Ni3IrGa4 (I4/mmm, #139) | r²SCAN | volume-normalized absorption cross section of a small nanosphere in water (400–700 nm): 19 μm²/μm³ | volume-normalized absorption cross section of a small nanosphere in water (700–1350 nm): 6.7 μm²/μm³
Sr3Sc2Bi4 (C2/m, #12) | r2SCAN+rVV10 | volume-normalized absorption cross section of a small nanosphere in water (400–700 nm): 12 μm²/μm³ | volume-normalized absorption cross section of a small nanosphere in water (700–1350 nm): 3.7 μm²/μm³
Mg2Rh3Ga (P-3m1, #164) | r²SCAN | volume-normalized absorption cross section of a small nanosphere in water (400–700 nm): 21 μm²/μm³ | volume-normalized absorption cross section of a small nanosphere in water (700–1350 nm): 7.6 μm²/μm³
Co2NiZnC (P4/mmm, #123) | r²SCAN | volume-normalized absorption cross section of a small nanosphere in water (400–700 nm): 20 μm²/μm³ | volume-normalized absorption cross section of a small nanosphere in water (700–1350 nm): 3.7 μm²/μm³
Y2Pt4AgAl3 (P-4m2, #115) | r²SCAN | volume-normalized absorption cross section of a small nanosphere in water (400–700 nm): 25 μm²/μm³ | volume-normalized absorption cross section of a small nanosphere in water (700–1350 nm): 5.0 μm²/μm³
VCoNiAl (F-43m, #216) | r²SCAN | volume-normalized absorption cross section of a small nanosphere in water (400–700 nm): 8.4 μm²/μm³ | volume-normalized absorption cross section of a small nanosphere in water (700–1350 nm): 3.0 μm²/μm³
MgAu6Sb (P4/mmm, #123) | r²SCAN | volume-normalized absorption cross section of a small nanosphere in water (400–700 nm): 19 μm²/μm³ | volume-normalized absorption cross section of a small nanosphere in water (700–1350 nm): 3.0 μm²/μm³
Ag2Au5Zn (I4/mmm, #139) | r²SCAN | volume-normalized absorption cross section of a small nanosphere in water (400–700 nm): 31 μm²/μm³ | volume-normalized absorption cross section of a small nanosphere in water (700–1350 nm): 1.3 μm²/μm³
BaAu4In4 (P42/nmc, #137) | r²SCAN | volume-normalized absorption cross section of a small nanosphere in water (400–700 nm): 17 μm²/μm³ | volume-normalized absorption cross section of a small nanosphere in water (700–1350 nm): 4.2 μm²/μm³
Ag3Zn3Ga2 (C2/m, #12) | r²SCAN | volume-normalized absorption cross section of a small nanosphere in water (400–700 nm): 9.3 μm²/μm³ | volume-normalized absorption cross section of a small nanosphere in water (700–1350 nm): 2.4 μm²/μm³
NpOSe (P4/nmm, #129) | r²SCAN | volume-normalized absorption cross section of a small nanosphere in water (400–700 nm): 13 μm²/μm³ | volume-normalized absorption cross section of a small nanosphere in water (700–1350 nm): 4.5 μm²/μm³
Nb5Rh4Au (P4/mmm) | r²SCAN | volume-normalized absorption cross section of a small nanosphere in water (400–700 nm): 11 μm²/μm³ | volume-normalized absorption cross section of a small nanosphere in water (700–1350 nm): 4.4 μm²/μm³